DFT results

Task: estimate the r2SCAN+rVV10 result for orthorhombic CaH₂(011) covered by monoclinic HfTe₃(001) (remark: this method failed a lab check: work of separation).
Answer: W_sep 0.372 J/m2

Q: What does r2SCAN+rVV10 with HSE06 band edges give for a W(110) contact to single-layer α-In₂Se₃ (tetrahedral In down) (remark: the sheet didn't stay whole; this method failed a lab check: a barrier's change between two contacts, against spectra)?
A: The electron injection barrier is 0.502 eV and the hole injection barrier is 1.04 eV.

Task: estimate the r2SCAN+rVV10 result for orthorhombic TiP₂S₆(110) covered by tetragonal Ta₄N₅(001).
Answer: shortest nearest-neighbour distance across the interface 2.50 Å and potential step due to the interface dipole -2.37 eV

Task: estimate the r2SCAN+rVV10 result for pyrite-type CuS₂(100) covered by cubic Co₂MnSi(110).
Answer: W_sep 1.87 J/m2, shortest nearest-neighbour distance across the interface 2.18 Å and contact potential difference Φ(Co₂MnSi) − Φ(CuS₂) -0.499 eV

Q: What does r2SCAN+rVV10 give for perovskite KMgH₃(100) covered by cubic AlAs(100), coincidence cell 3?
A: The W_sep is 1.32 J/m2 and the shortest nearest-neighbour distance across the interface is 1.62 Å.

Task: estimate the r2SCAN result for an AlIr gate electrode on a-HfO₂ (remark: a learned potential made the glass).
Answer: metal work function after separation from the dielectric 4.32 eV and work of separation W_sep without relaxation 2.58 J/m2

Task: estimate the r2SCAN+rVV10 result for PtSeS on WSeS.
Answer: interlayer binding energy per unit area 16.1 meV Å⁻², interfacial distance 3.34 Å and interface dipole barrier 0.0686 eV

Task: estimate the r2SCAN+rVV10 result for the 2D heterostructure WS₂/SnSb₂Te₄.
Answer: interlayer binding energy per unit area 15.9 meV Å⁻², interfacial distance 3.51 Å and interface dipole barrier 0.0650 eV

Q: What does r2SCAN+rVV10 give for the B-type pentoxide-structured Nb₂O₅(110)/Sb(0001) interface?
A: The film–substrate separation is 2.43 Å.

Task: estimate the r2SCAN+rVV10 result for I4/mmm Ba4Sb2O(101) on I-42d CuInS2(103).
Answer: W_sep 1.54 J/m2, shortest nearest-neighbour distance across the interface 2.14 Å and potential step due to the interface dipole -2.97 eV

Task: estimate the r2SCAN+rVV10 with HSE06 band edges result for Ca(OH)2 on WS2 (remark: this method failed a lab check: barrier for holes).
Answer: valence-band offset (WS₂ minus Ca(OH)₂) 0.290 eV

Q: What does r2SCAN+rVV10 give for tetragonal Sr₂Nb₅O₉(001) covered by orthorhombic AuSn₄(010)?
A: The W_sep is 1.02 J/m2, the shortest nearest-neighbour distance across the interface is 3.38 Å and the contact potential difference Φ(AuSn₄) − Φ(Sr₂Nb₅O₉) is 2.60 eV.